{"formula": "ZnMg2O3", "sg": "C2/m", "xc": "r2SCAN", "electrons' distance to the next band at their edge [eV]": 3.86, "holes' least distance to the next band, among the states near their edge [eV]": 0.00, "hole mass in the lightest direction [mₑ]": 0.83, "hole mass in the heaviest direction [mₑ]": 5.63, "distance from the holes' edge to the other spin's [eV]": 0.00, "holes' distance to the next band at their edge [eV]": 0.14}
{"formula": "NiZnF6", "sg": "R-3", "xc": "r²SCAN+rVV10", "shear modulus [GPa]": 39, "Young's modulus [GPa]": 95}
{"formula": "SnZnNi6N2(001)", "sg": "P4/mmm", "case": "slab: large", "xc": "RPBE", "adsorption energy of H by RPBE [eV]": -0.11, "adsorption energy of Cl by RPBE [eV]": -0.74, "adsorption energy of H less that of Cl by RPBE [eV]": 0.64}
{"formula": "Tc3N", "sg": "P-6m2", "xc": "r2SCAN", "theoretical band gap [eV]": 0.00}
{"formula": "Cr2Sc4Mn3O12(001)", "sg": "I41/amd", "xc": "r2SCAN", "remark": "on (001), next to Mn", "energy of H2's fragments side by side in r2SCAN [eV]": 1.57}
{"formula": "AlTl4Br3Cl4(10-10)", "sg": "P63", "case": "another cut", "xc": "r²SCAN+rVV10", "surface energy [J/m²]": 0.20}
{"formula": "Ca6N2Te3", "sg": "R-3c", "xc": "an optimally tuned hybrid (PBE-based, with a spin-orbit correction)", "theoretical excess of the least direct gap over the band gap, by the optimally tuned hybrid [eV]": 0.00}
{"formula": "Ga2ZrGe(010)", "sg": "Cmcm", "case": "slab: large", "xc": "BEEF-vdW, on RPBE's structures", "adsorption energy of H by BEEF-vdW [eV]": 0.03, "adsorption energy of OH by BEEF-vdW [eV]": -0.24, "adsorption energy of H less that of OH by BEEF-vdW [eV]": 0.27}
{"formula": "GaFe22B6", "sg": "F-43m", "xc": "r2SCAN", "shear modulus [GPa]": 83, "Young's modulus [GPa]": 216}
{"formula": "In7Pd16Th6(331)", "sg": "Fm-3m", "xc": "r2SCAN", "surface energy [J/m²]": 1.22}
{"formula": "CoWSi", "sg": "Ama2", "xc": "r2SCAN", "spin polarisation of the current, negative for the minority spin [%]": 0.00, "lowest plasma frequency of any direction [eV]": 1.50, "highest plasma frequency of any direction [eV]": 2.57, "resistivity times mean free path [10⁻¹⁶ Ω m²]": 36.6, "resistivity times mean free path, along the best axis [10⁻¹⁶ Ω m²]": 23.8, "resistivity times mean free path, along the worst axis [10⁻¹⁶ Ω m²]": 58.3}
{"formula": "Ge4TeSe3", "sg": "R3m", "case": "(11-20) surface", "xc": "r2SCAN", "surface energy [J/m²]": 0.33}